Calculated properties

Crystal & Symmetry & Case & Functional & Remark & Substitution energy E_sub [eV] \\
\hline
GeSi2 & P63/mmc & gallium atom occupying a germanium lattice site, site fraction 1/12 & PET-OMAD-S (machine-learned potential) & - & 0.28 \\
PdCo3SiGe3 & Cm & Pt substituting for Pd, 1 in 4 & optB88-vdW & doubtful: it includes the strain energy of another functional's geometry & -0.10 \\
AgAuIn4 & P4/mmm & cadmium atom occupying a silver lattice site, site fraction 1/4 & r2SCAN+SOC & doubtful & 0.23 \\
high-pressure clinoenstatite (MgO3Si) & C2/c & niobium atom occupying a silicon lattice site, site fraction 1/8 & r²SCAN & - & 2.55 \\
GeHfTi & P31m & molybdenum atom occupying a hafnium lattice site, site fraction 1/9 & GGA-PBEsol & - & 1.10 \\
CdCu2Se4Si & Pmn21 & tin atom occupying a silicon lattice site, site fraction 1/4 & PET-OMAD-S (machine-learned potential) & - & 0.36 \\
cubic La2O3 & Ia-3 & K substituting for La (site 1 of 2), 1 in 16 & r²SCAN & - & 9.19 \\
IrRuScTa & F-43m & molybdenum atom occupying a tantalum lattice site, site fraction 1/8 & AM05 & doubtful: it includes the strain energy of another functional's geometry & 1.38 \\